compound & symmetry & case & method & remark & result \\
\hline
TaAsTe(100) slab & Immm & film thickness 7.1 Å & GGA-PBEsol & - & work function 4.8 eV \\
MgTi2Pt2 & P4/mbm & (100) surface, 11.3 Å film & r²SCAN+SOC & - & work function 4.1 eV \\
ordered AgCl$_{0.5}$Br$_{0.5}$(110) slab & I$\bar{4}$2d & film thickness 6.4 Å & HSEsol & - & EA 4.2 eV \\
Co4Pt3Pd2Ni & P4/mmm & (110) surface, 3.8 Å film & HSE & doubtful: it includes the strain energy of another functional's geometry & surface energy γ 1.8 J/m2 \\
chalcopyrite silver indium ditelluride & - & point defect Au$_\text{Ag}$, on 1 of 8 sublattice sites & r²SCAN & - & substitution energy 0.3 eV \\
ordered Ge$_{2.5}$Si$_{4.5}$C & Cm & point defect Ga$_\text{Si}$ (site 6 of 9), on 1 of 27 sublattice sites & SCAN+rVV10 & doubtful: it includes the strain energy of another functional's geometry & substitution energy 0.8 eV \\
Zr$_2$ScP & Cmcm & point defect Se$_\text{P}$, on 1 of 6 sublattice sites & r²SCAN & - & a-axis length 3.562 Å; unit cell dimension b 10.60 Å; c-axis lattice parameter 8.580 Å; mean dopant-site bond length (CN = 9) 2.849 Å; volumetric strain based on volume per atom 0.741 % \\
Pb$_2$RuSrO$_6$ & P2$_1$/c & - & GGA-PBEsol & - & E$_{form}$ -1.5 eV atom⁻¹ \\
LiNbO3-type PbZnO$_3$ & - & point defect Vac$_\text{Zn}^{×}$, periodic cell with 40 atoms & r²SCAN & - & mean outward relaxation of the nearest neighbours around the defect 0.136 Å; largest displacement of a host atom 0.190 Å \\
La2Fe4AsPN2 & Amm2 & - & N12-SX & - & theoretical band gap 0.0 eV \\
PdSe6Br2 & P-1 & Te substituting for Br, 1 in 6 & DD-r²SCANH & - & theoretical energy gap between occupied and unoccupied states 0.700 eV; total spin moment m$_s$ of the cell 1 μ_B; maximum local spin moment 0.325 μ_B \\
Pt$_2$SnSSe$_5$ & Cm & - & HSE03 & - & theoretical band gap 0.9 eV \\
NiCoZr$_2$Sb$_2$(110) slab & I$\bar{4}$2d & film thickness 8.5 Å & BEEF-vdW & doubtful: it includes the strain energy of another functional's geometry & surface energy γ 1.3 J/m2 \\
Zn$_4$Cd$_2$SeTe$_5$ & P3m1 & point defect Vac$_\text{Cd}^{×}$ (site 2 of 2), 36-atom simulation cell, with respect to the elemental phases & GGA-PBEsol & - & defect formation energy 1.7 eV \\
pentavanadium octasulfide (V$_5$S$_8$) & C2/m & point defect Ni$_\text{V}$ (site 1 of 3), on 1 of 10 sublattice sites & optB88-vdW & doubtful: it includes the strain energy of another functional's geometry & substitution energy 1.9 eV \\
ilmenite NiTiO3 & R-3 & Cl substituting for O, 1 in 24 & HSE & not the ground state; doubtful & theoretical largest energy gap near the Fermi level 2.820 eV; theoretical energy gap between occupied and unoccupied states 0.836 eV; total spin moment m$_s$ of the cell 15 μ_B; maximum local spin moment 1.722 μ_B \\
Nb5Si3 & Fmmm & Fe substituting for Si (site 1 of 3), 1 in 12 & r²SCAN & - & density of states within about 0.4 eV of the Fermi energy 0.410 states/eV per atom; spin polarisation near the Fermi level -11.44 %; total spin moment m$_s$ of the cell 3.201 μ_B; maximum local spin moment 2.916 μ_B \\
Y2RhAl4Ge2 & I4/mmm & (100) surface, 8.3 Å film & HISS & - & work function 4.1 eV \\
Ti$_3$Hf$_4$CN$_6$ & R3m & point defect S$_\text{N}$ (site 2 of 6), 16.7% S doping & r²SCAN+SOC & - & density of states within about 0.4 eV of the Fermi energy 0.370 states/eV per atom \\
CuAgCs$_2$O$_4$ & Amm2 & - & GGA-PBEsol & - & Θ$_D$ (elastic) 186.8 K \\
Ni$_2$YbSi$_2$ & Fmmm & - & GGA-PBEsol & - & a-axis length 5.497 Å; unit cell dimension b 5.507 Å; c-axis lattice parameter 9.522 Å; mass density 7.986 g/cm3; mean NN distance 2.418 Å; average nearest-neighbor distance around Ni (CN = 4) 2.272 Å \\
Pt$_2$TiZrSi$_2$ & Pmc2$_1$ & point defect Ni$_\text{Pt}$ (next to 2 Pt, 4 Si, 4 Ti and 2 Zr), on 1 of 8 sublattice sites & OFR2 & doubtful: it includes the strain energy of another functional's geometry & substitution energy 0.6 eV \\
Pd8Te7Cl & P-3m1 & far pair & LDA & doubtful: it includes the strain energy of another functional's geometry & pairwise interaction energy ΔE$_{int}$ (positive = repulsive) 0.145 eV \\
BiSnBa$_2$O$_6$ & Fm$\bar{3}$m & point defect Vac$_\text{Ba}^{×}$, 40-atom simulation cell, with respect to the elemental phases & r²SCAN & - & defect formation energy 6.9 eV \\
V3C2 & Cmcm & - & vdW-DF-cx & - & density of states within about 0.4 eV of the Fermi energy 0.510 states/eV per atom \\
Pd$_4$Lu$_3$ & R$\bar{3}$ & point defect Cu$_\text{Pd}$ (site 2 of 3), on 1 of 16 sublattice sites & HSE & - & substitution energy 1.6 eV \\
Mg3ScNi4 & P4/mmm & neutral Ni vacancy (next to 8 Mg and 6 Ni), 32-atom cell, from the pure elements & MS-B86bl & doubtful: it includes the strain energy of another functional's geometry & defect formation energy 0.5 eV \\
YCaS$_2$ & C2/m & - & r²SCAN+SOC & - & density of states within about 0.4 eV of the Fermi energy 0.341 states/eV per atom \\
SrLaSi4 & I-4m2 & (100) surface, 8.7 Å film & r²SCAN+SOC & doubtful: it includes the strain energy of another functional's geometry & surface energy γ 1.0 J/m2 \\
CuPd$_3$Se$_6$ & R3 & point defect Cl$_\text{Se}$ (site 1 of 2), on 1 of 24 sublattice sites & GGA-PBEsol & - & substitution energy -0.2 eV \\
Ag$_2$BaSiS$_2$Te$_2$ & C2 & - & r²SCAN & - & average volume per atom 28 Å3/atom \\
chalcopyrite CuGaSe2 & I-42d & Na substituting for Cu, 1 in 8 & PET-OMat-S (machine-learned potential) & - & substitution energy -1.0 eV \\